DFT results

transition-state theory on rev-vdW-DF2//r²SCAN+rVV10 predicts that the reaction RuO3(OH)* + H2 → (RuO3(OH)·H2)* (with its H-H bond parted) on amorphous Al2O3 with 7.2 OH per nm², carrying the product of O-H* + RuO4 → O-RuO3(OH)* (1.11 nm² cell, gas at 10 Pa) (remark: not checked against measurements; one patch of a glass that a learned potential made; the slab has a lower form) has a log10 of the net rate per site in s⁻¹ at 150 °C, ignoring competing reactions of 1.9, a log10 of the net rate per site in s⁻¹ at 250 °C, ignoring competing reactions of 2.1, a log10 of the net rate per site in s⁻¹ at 350 °C, ignoring competing reactions of 2.3 and a log10 of the net rate per site in s⁻¹ at 450 °C, ignoring competing reactions of 2.4.